Simulation summary

1. Mg$_{3}$Pd$_{5}$ (Cmmm, No. 65): r²SCAN reflectivity for light of wavelength 450 nm 57 %, reflectivity for light of wavelength 550 nm 63 %, reflectivity for light of wavelength 633 nm 65 %, reflectivity for light of wavelength 650 nm 65 %
2. K$_{2}$Cu(C$_{2}$O$_{4}$)$_{2}$·4H$_{2}$O (P2$_{1}$/c, No. 14): HSE06 calculated smallest valence-to-conduction band separation at the same k-point 4.57 eV
3. MnIr$_{7}$ (Fm-3m, No. 225): r²SCAN largest sphere-integrated spin magnetisation 3.65 μ_B
4. Ni$_{2}$RhPd (I4/mmm, No. 139): r²SCAN Ni atomic magnetic moment μ(Ni) 0.99 μ_B, Rh atomic magnetic moment μ(Rh) 0.94 μ_B, Pd atomic magnetic moment μ(Pd) 0.35 μ_B
5. Ti$_{2}$Ru$_{3}$Si (Cmmm, No. 65): r²SCAN g(E$_{F}$) 0.13 per eV per atom
6. Mg$_{2}$IrIn (P4/mmm, No. 123): r²SCAN unscreened Drude plasma frequency ħω_p 6.49 eV, smallest eigenvalue of the unscreened plasma frequency tensor 5.93 eV, position of the lowest plasmon resonance 13.06 eV, plasmonic figure of merit −ε′/ε″ at 633 nm 0.62, solar absorptance of an opaque sample 30 %, daylight transmittance of a 10 nm film 24 %
7. Cs$_{4}$(O$_{2}$)F$_{3}$ (C2/c, No. 15): r2SCAN+rVV10 d$_{NN}$(O–O) 1.33 Å, shortest Cs–F bond length 2.88 Å
8. KSrYWO$_{6}$ (F-43m, No. 216): r²SCAN formation energy per atom -2.96 eV/atom
9. K3Pd2H4 (Cmcm): r²SCAN average net Bader charge per K atom 0.72 e, average net Bader charge per Pd atom -0.35 e, average net Bader charge per H atom -0.36 e
10. NaAgIrF6 (P-31c): r²SCAN calculated smallest valence-to-conduction band separation at the same k-point 0.24 eV
11. La$_{2}$RhPt (P2$_{1}$/m, No. 11): r²SCAN La 5d partial density of states at the Fermi level per eV per La atom 0.64, La 4f partial density of states at the Fermi level per eV per La atom 0.061, Rh 4d partial density of states at the Fermi level per eV per Rh atom 0.16, Pt 5d partial density of states at the Fermi level per eV per Pt atom 0.092
12. NaCrP$_{2}$O$_{7}$ (P2$_{1}$/c, No. 14): r2SCAN+U magnitude of C$_{Q}$(Cr) 1.49 MHz, highest NQR transition frequency for Cr 0.753 MHz
13. CuZrF$_{6}$ (I4/mmm, No. 139): r2SCAN+U magnetization M 0.00 μ_B/atom
14. MgVP2O7 (P21/c): r2SCAN+U magnetization M 0.00 μ_B/atom
15. Sr$_{2}$Sc$_{2}$(B$_{2}$O$_{5}$)(BO$_{3}$)$_{2}$ (P-1, No. 2): r²SCAN calculated band gap 5.02 eV
16. IrPd$_{2}$Bi$_{4}$ (C2/m, No. 12): r²SCAN mean Ir Bader volume 21.9 Å³, mean Pd Bader volume 20.4 Å³, mean Bi Bader volume 26.5 Å³